Calculated properties

r2SCAN run on cubic LiPd₆Te (space group Fm-3m) finished: rigidity modulus = 27 GPa, modulus of elasticity = 77 GPa
PBEsol run on tetragonal Tm₂CoIn₈ (space group P4/mmm) finished: rigidity modulus = 34 GPa, modulus of elasticity = 89 GPa